With r2SCAN+rVV10, we obtain for RbCd2ScBr8 in C2/m a volume of 33.0 Å³/atom.